DFT results

Task: estimate the HSE result for C on N's site next to Hf on Al's site in wurtzite AlN (P63mc) (in its lowest form at each charge) (remark: not checked against measurements).
Answer: change in formation energy at a hydrostatic volume change of -1.5% (charge +1, Fermi level at the valence band top) 219 meV, change in formation energy at a hydrostatic volume change of +1.5% (charge +1, Fermi level at the valence band top) -211 meV, change in formation energy at -2% biaxial strain in the (001) plane (charge +1, Fermi level at the valence band top) 482 meV, change in formation energy at +2% biaxial strain in the (001) plane (charge +1, Fermi level at the valence band top) -479 meV, change in formation energy at -1% strain under uniaxial stress along [100] in the most favourable orientation (charge +1, Fermi level at the valence band top) 80 meV and change in formation energy at +1% strain under uniaxial stress along [100] in the most favourable orientation (charge +1, Fermi level at the valence band top) -84 meV

Q: What does HSE give for a nearest-neighbor S_O–Sn_Hf pair in baddeleyite-type hafnium oxide (most favourable atomic arrangement for each defect charge) (remark: not checked against measurements)?
A: The change in formation energy at a hydrostatic volume change of -1.5% (charge 0) is 146 meV, the change in formation energy at a hydrostatic volume change of +1.5% (charge 0) is -171 meV, the change in formation energy at -2% biaxial strain in the (001) plane (charge 0) is 436 meV, the change in formation energy at +2% biaxial strain in the (001) plane (charge 0) is -424 meV, the change in formation energy at -1% strain under uniaxial stress along [100] (charge 0) is 32 meV and the change in formation energy at +1% strain under uniaxial stress along [100] (charge 0) is -38 meV.